Simulation summary

## alpha-quartz SiO2 (space group P3221), Zr on Si's site next to interstitial Na, charge 0, spin 1/2, about C1 symmetry
PBEsol on HSE06 geometries results
remark: this charge is never the stable one
summed spin population Σρ(Na): 0.01 electrons
summed spin population Σρ(O): 0.37 electrons
summed spin population Σρ(Si): 0.05 electrons
summed spin population Σρ(Zr): 0.57 electrons